Q: What does r²SCAN give for a substitutional Re impurity at the Ga site in CuAu-ordered Ga₀.₅Al₀.₅As (ordered alloy) (remark: the spin is unsure)?
A: The Re local moment for q = -1 (PAW sphere) is 0.47 μB.

Q: What does r²SCAN give for a substitutional Re impurity at the Al site in cubic ordered In₀.₂₅Al₀.₇₅As (space group P4̄3m) (ordered alloy) (remark: the spin is unsure)?
A: The Re local moment for q = -1 (PAW sphere) is 0.56 μB.